DFT results

Formula & Space group & Case & Theory & Result & experiment \\
\hline
Nd$_2$AgSe & R-3m, rhombohedral & - & r2SCAN+rVV10 & formation enthalpy -1.11 eV per atom & - \\
Bi$_2$OS$_2$ & P4/nmm, tetragonal & - & HSE06+D3 & magnetization M 0.00 Bohr magnetons per atom & - \\
Y2Te3 & Fddd & start: r²SCAN, carriers: electrons & G0W0@r2SCAN, with spin-orbit coupling where it matters, at 300 K & n-type DOS effective mass m$_d$* at the G₀W₀ level 0.93 m_0 & - \\
Mg3ZrCu8 & P3m1 & (0001) surface & RPBE & DFT-RPBE adsorption energy E$_{ad}$ of molecularly adsorbed H$_2$O -0.41 eV & - \\
scandium tantalate & C2/m, monoclinic & - & HSE06 & calculated direct gap E$_g$^dir 5.81 eV; calculated E$_g$^SOC 5.24 eV & - \\
Co2FeAl & Fm-3m & - & r2SCAN & volume per atom 11.3 Å³ per atom & - \\
orthorhombic GeS & Pnma & - & HSE06 & calculated band-gap energy 1.71 eV & band gap = 1.65 eV \\
defect chalcopyrite cadmium gallium telluride & - & neutral tellurium-site vacancy, Te-rich conditions & r2SCAN+rVV10 & E$_f$ 2.41 eV & - \\
Ta4NiAl & P4/mcc & (201) surface, no spin & r2SCAN & surface energy γ 2.83 J/m2 & - \\
Y$_2$Rh$_3$Al (10-11) surface & R-3m, rhombohedral & - & r2SCAN+rVV10 & surface energy γ 1.96 J/m2 & - \\
Cu2AlBS4 & I-4 & - & r2SCAN+rVV10 & calculated band-gap energy 2.10 eV & - \\
Hf$_3$GaN & Cmcm, orthorhombic & - & PBEsol & bulk modulus K 170 GPa & - \\
germanium tetraiodide & P2$_1$/c, monoclinic & - & r2SCAN+rVV10 & formation enthalpy -0.29 eV per atom & GeI4 (Pa-3): formation enthalpy = -141.8 kJ/mol (298 K) \\
LiTb$_{16}$P$_{15}$ (1 0 0) surface & Im-3m, cubic & - & r2SCAN & surface energy γ 0.79 J/m2 & - \\
monoclinic tridymite (silica) & Cc, monoclinic & sulfur interstitial & r2SCAN & effective volume of one added sulfur atom 37.4 Å^3; net cell magnetic moment change ΔM for one added S atom 0.00 μ_B & - \\
TiV$_4$W (3 1 -2) surface & C2/m, monoclinic & - & r2SCAN & surface energy γ 2.58 J/m2 & - \\